Computed values

compound & symmetry & system & method & result \\
\hline
Rb2KOBr & P4/mmm & - & r²SCAN+rVV10 shifted to the HSE06 gap & static index of refraction (electronic only) 1.66; ε$_{∞}$ 2.76; optical constant n at 589 nm 1.71; long-wavelength birefringence 0.023; 589 nm birefringence 0.008; direct absorption onset at α = 1 μm⁻¹ 1.81 eV \\
Rb$_{3}$(O$_{2}$)$_{2}$F & Immm, #71 & - & r2SCAN & modulus of elasticity in shear 10.5 GPa; modulus of elasticity 27.4 GPa; Poisson's ratio 0.31; calculated density 3.40 g/cm³; bulk modulus (K) 23.7 GPa; elastic anisotropy index Aᵁ 2.1 \\
Y2NiRuZn & Imm2 & - & r2SCAN & Zn 3d orbital occupancy per atom 9.9; occupied Zn 3d band center relative to the Fermi level -7.19 eV \\
YRhZnSi2 & I-4m2 & - & r2SCAN & Si 3p orbital occupancy per atom 3.2; occupied Si 3p band center relative to the Fermi level -3.66 eV \\
lithium yttrium magnesium chloride LiYMgCl$_{6}$ & P$\bar{3}$1c, #163 & - & r2SCAN & conduction-band density-of-states effective mass 9.4 mₑ; conduction band effective density of states N$_{c}$ at 300 K 7.3e+20 cm⁻³; energy difference between the first and second conduction bands 0.00 eV; m$_{h}$* 2.1 mₑ; m$_{dh}$* 3.5 mₑ; valence band effective density of states N$_{v}$ at 300 K 1.6e+20 cm⁻³ \\
strontium yttrium silver telluride SrYAgTe$_{3}$ & P2$_{1}$/m, #11 & - & r²SCAN+rVV10 & energy above hull (E$_{hull}$) 0.0 meV per atom; cohesive energy E$_{c}$ 4.26 eV per atom; calculated density 5.89 g/cm³; formation energy with SOC -1.420 eV per atom \\
Pd6Sn2Se & P-62m & - & r2SCAN & Re ε$_{r}$ at 633 nm wavelength -5.6; imaginary permittivity ε″ at 633 nm 15 \\
Nb-Pd-Au compound NbPd$_{6}$Au$_{5}$ & Cmmm, #65 & - & r2SCAN & DOS at the Fermi level 0.31 per eV per atom \\
ReTeSCl4 & I-4 & - & r²SCAN+SOC & VB spin splitting 15 meV; k-linear spin-splitting coefficient of the valence band 0.08 eV Å; spin-splitting energy ΔE (CB) 8 meV \\
C$_{2}$H$_{8}$N$_{2}$O$_{7}$V$_{2}$Zn$_{2}$ & P2$_{1}$, #4 & - & r²SCAN+U+rVV10 & V 3d orbital occupancy per atom 2.9; mean energy of the filled vanadium 3d states measured from the valence band edge -3.12 eV; C 2p orbital occupancy per atom 2.9; mean energy of the filled carbon 2p states measured from the valence band edge -4.52 eV; O 2p orbital occupancy per atom 4.9; mean energy of the filled oxygen 2p states measured from the valence band edge -2.27 eV \\
La-Zn-Al compound La$_{5}$Zn$_{2}$Al & I4/mcm, #140 & - & r2SCAN & 5d-projected local density of states at the Fermi level per eV per lanthanum atom 1.09; 4f-projected local density of states at the Fermi level per eV per lanthanum atom 0.13; 3d-projected local density of states at the Fermi level per eV per zinc atom 0.014; 3p-projected local density of states at the Fermi level per eV per aluminum atom 0.69 \\
Ti-Nb-Sn compound TiNb$_{2}$Sn & P4$_{2}$/mmc, #131 & tin-119 Mössbauer spectra & r2SCAN & Sn Mössbauer isomer shift with respect to CaSnO$_{3}$ or SnO$_{2}$ 1.42 mm/s; Sn quadrupole splitting 0.12 mm/s; principal EFG component V$_{zz}$ at the Sn site -1.32 ×10²¹ V/m²; Sn quadrupolar asymmetry parameter η$_{Q}$ 0.65 \\
Ta2PdSe4S2 & C2/m & - & r²SCAN+rVV10 & occupied S 3p band center relative to the Fermi level -3.76 eV \\
CaLa2Pd2 & P4/mbm & - & r2SCAN & bulk modulus B$_{0}$ 55 GPa \\
magnesium copper germanide Mg$_{2}$Cu$_{3}$Ge & R$\bar{3}$m, #166 & - & r2SCAN & C11 193 GPa; C12 56.0 GPa; C13 54.1 GPa; C33 201 GPa; C44 56.5 GPa; C14 9.7 GPa \\
C$_{8}$H$_{8}$BrN$_{3}$O$_{2}$S & P$\bar{1}$, #2 & - & r²SCAN+rVV10 & N 2p orbital occupancy per atom 3.7; mean energy of the filled nitrogen 2p states measured from the valence band edge -6.30 eV; S 3p orbital occupancy per atom 4.4; mean energy of the filled sulfur 3p states measured from the valence band edge -1.69 eV; Br 4p orbital occupancy per atom 5.0; mean energy of the filled bromine 4p states measured from the valence band edge -2.29 eV \\